First-principles data

tetragonal Ag4NiF6 (space group P4/mnc) / r2SCAN+U / mass density: 6.60 g/cc
Ba2CaPt4Sb3 (space group P-4m2) / r2SCAN+rVV10 / mass density: 9.95 g/cc
Sc2MgPt4Ga (space group R-3m) / r²SCAN / mass density: 12.2 g/cc
TaIrCuGa (space group F-43m) / r²SCAN (remark: elastically unstable) / mass density: 14.4 g/cc